Computed values

We ran r2SCAN on r2SCAN+rVV10 geometries on a surface O atom (bonded to Si, and to Si of the adsorbate; 0.3 Å below the adsorbate-free surface's top heavy atom; one of 2 alike) beside the adsorbed product of the step O-H* + O-Si(OEt)3* → (O)2Si(OEt)2* + EtOH (earlier: Si(OEt)4 binds at O-H and loses OEt as EtOH) on OH-terminated amorphous SiO$_{2}$ (4.1 OH nm⁻²) (coverage 0.69 per nm²) (remark: one small patch, and a learned potential made the glass; the surface is metastable, as it has a lower form; the product may have lower forms) and found that its Bader charge of O (ground state) is -1.61 e, its Bader charge of O (with the core hole, counting its charge) is -0.89 e and its range of the initial-state O 1s shifts over the like atoms (highest less lowest) is 0.28 eV.